Lu2GeO5 in C2/c by r²SCAN -> mean atoms-in-molecules (AIM) basin volume for Lu 12.3 Å3, mean atoms-in-molecules (AIM) basin volume for Ge 7.8 Å3, mean atoms-in-molecules (AIM) basin volume for O 15.1 Å3
InPt3Ca2 in R-3m by r²SCAN -> ratio of absorption cross-section to particle volume for a small sphere suspended in water at wavelengths of 400 to 700 nm 24 μm²/μm³, ratio of absorption cross-section to particle volume for a small sphere suspended in water at wavelengths of 700 to 1350 nm 4.0 μm²/μm³